Simulation summary

Crystal & Symmetry & Case & Functional & Remark & Defect formation enthalpy ΔH_f [eV] \\
\hline
NbTiCN & R3m & neutral vacant Nb site, 28 atoms per supercell, pure elements as reference & optB86b-vdW & doubtful: it includes the strain energy of another functional's geometry & 3.61 \\
Bi2Se & P-3m1 & neutral vacant Bi site (site 2 of 4), selenium-rich, 36 atoms/cell & DFT-r2SCAN & - & 1.10 \\
Si8CGe7 & P1 & neutral vacant Si site (site 4 of 4), 32 atoms per supercell, pure elements as reference & DFT-PBEsol & - & 2.34 \\
AlGa3O6 & Cm & neutral Al on the Ga site (site 1 of 3), 30 atoms per supercell, pure elements as reference & DFT-PBE & - & -2.98 \\
half-Heusler yttrium platinum bismuthide & - & neutral vacant Pt site, 24 atoms per supercell, pure elements as reference & DFT-r2SCAN & - & 1.78 \\
rhombohedral BFO & - & neutral Bi on the Fe site, 30 atoms per supercell, pure elements as reference & DFT-r2SCAN & - & 3.30 \\
Pb4C3Ge & P-4m2 & neutral C on the Pb site (next to 2 C), 32 atoms per supercell, pure elements as reference & DFT-PBEsol & - & -1.44 \\
CdMgTe2 & P3m1 & neutral Cd vacancy, 36-atom cell, from the pure elements & PBE+D3(BJ) & doubtful: it includes the strain energy of another functional's geometry & 2.71 \\
Si3CGe2 & Cm & neutral vacant Si site (next to 2 C), 30 atoms per supercell, pure elements as reference & DFT-PBE & doubtful: it includes the strain energy of another functional's geometry & 1.58 \\
Al3As2Sb & Cm & neutral Sb-on-Al antisite (next to 3 As and 1 Sb), 30-atom cell, from the pure elements & DFT-PBEsol & doubtful: it includes the strain energy of another functional's geometry & 1.88 \\
TaMoS3Se & P3m1 & neutral S vacancy (site 2 of 3), 24-atom cell, from the pure elements & vdW-DF & doubtful: it includes the strain energy of another functional's geometry & 2.91 \\
NiWO4 & P2/c & neutral W-on-Ni antisite, 24-atom cell, from the pure elements & DFT-r2SCAN & not the ground state & 1.23 \\
TiCoPd3Si10 & Cm & neutral Pd-on-Si antisite (site 9 of 10), 45-atom cell, from the pure elements & DFT-r2SCAN & doubtful: it includes the strain energy of another functional's geometry & -1.38 \\
Pt3Zr2S3Se7 & P3m1 & neutral vacant Zr site (next to 6 Se), 45 atoms per supercell, pure elements as reference & PBE+D3(BJ) & - & 6.95 \\
Mg6S2Se3Te & P3m1 & neutral Se vacancy (site 3 of 3), 48-atom cell, from the pure elements & DFT-r2SCAN & - & 4.66 \\
Pb5S4Se & C2/m & neutral Li interstitial, 30-atom cell, from the pure elements & revTPSS & doubtful: it includes the strain energy of another functional's geometry & -0.16 \\
FeCu2SSe2 & P3m1 & neutral Fe on the Cu site (next to 4 S), 36 atoms per supercell, pure elements as reference & DFT-PBEsol & - & -0.27 \\
Al9Nb2TaTi4 & Pmmm & neutral Al on the Ti site (site 2 of 4), 32 atoms per supercell, pure elements as reference & PET-OMat-S (machine-learned potential) & - & 0.10 \\
InSc3YN5 & Cm & neutral vacant N site (next to 2 In and 4 Sc), 30 atoms per supercell, pure elements as reference & DFT-PBEsol & - & 2.31 \\
Si7C3Ge4 & R3m & neutral vacant C site (site 2 of 3), 42 atoms per supercell, pure elements as reference & DFT-r2SCAN & doubtful: it includes the strain energy of another functional's geometry & -0.24 \\
NbTa3 & Fm-3m & neutral Ta on the Nb site, tantalum-rich, 32 atoms/cell & DFT-PBE & doubtful: it includes the strain energy of another functional's geometry & 0.07 \\
cubic STO & Pm-3m & neutral vacant Ti site, 35 atoms per supercell, pure elements as reference & DFT-r2SCAN & - & 16.36 \\
Zr2N & P4_2/mnm & neutral interstitial O, nitrogen-rich, 24 atoms/cell & MACE-MPA-0 (machine-learned potential) & - & -4.49 \\
Mg2ZnO3 & P21/m & neutral O vacancy (next to 5 Mg and 1 Zn), 24-atom cell, from the pure elements & DFT-PBEsol & - & 5.96 \\
YTiGe & P4/nmm & neutral Y interstitial, 24-atom cell, from the pure elements & MACE-MPA-0 (machine-learned potential) & - & 4.08 \\
AlGaIn2O4 & P-3m1 & neutral interstitial Al, 32 atoms per supercell, pure elements as reference & PBE+D4 & doubtful: it includes the strain energy of another functional's geometry & 1.54 \\
Ga3NO3 & R-3m & neutral vacant Ga site (next to 6 O), 28 atoms per supercell, pure elements as reference & PET-OMat-S (machine-learned potential) & - & 7.08 \\
Sn2S3Se & Cm & neutral S on the Se site (site 2 of 2), 24 atoms per supercell, pure elements as reference & r²SCAN+D3(BJ) & - & -0.25 \\
Zn4TeSe2S & P-42m & neutral Se-on-S antisite, 32-atom cell, from the pure elements & PET-OMAD-S (machine-learned potential) & - & 0.21 \\
Hg2CdS3 & P3m1 & neutral vacant Hg site (site 1 of 2), 24 atoms per supercell, pure elements as reference & DFT (LDA) & - & 2.52 \\
In2AlP3 & P3m1 & neutral P vacancy (next to 4 In), 24-atom cell, from the pure elements & DFT-r2SCAN & doubtful & 2.74 \\
MoHfSe3Te & P3m1 & neutral Te on the Mo site, 24 atoms per supercell, pure elements as reference & rev-vdW-DF2 & - & 3.92 \\